Q: What does HSE06 give for Sr2CaTi3O9 [P4/mmm]?
A: The formation energy is -3.25 eV per atom.

Task: estimate the r²SCAN result for Al6Fe5Mn [No. 123].
Answer: formation energy -0.26 eV per atom

Q: What does r²SCAN give for Er2Na2B2TeO10 [No. 14]?
A: The formation energy is -2.67 eV per atom.

Task: estimate the r²SCAN result for SnIn2ZnSr [No. 107].
Answer: formation energy -0.40 eV per atom

Task: estimate the HSE06+D3 result for HIO3 [P212121].
Answer: formation energy -0.44 eV per atom
Experimentally, it has a formation enthalpy of -236 kJ/mol, or -0.489 eV/atom (orthorhombic).

Q: What does r2SCAN+rVV10 give for BiSn2Ba2 [No. 127]?
A: The formation energy is -0.78 eV per atom.

Q: What does r²SCAN give for DyRbO2 [No. 166]?
A: The formation energy is -2.98 eV per atom.

Task: estimate the r2SCAN+U result for Cu3Mn3O8 [P43212].
Answer: formation energy -1.45 eV per atom